Computed values

Y3Os2Au (P4/mmm); PET-OMat-S (machine-learned potential); lowest zone-centre optic mode frequency (negative when imaginary): 54.33 cm⁻¹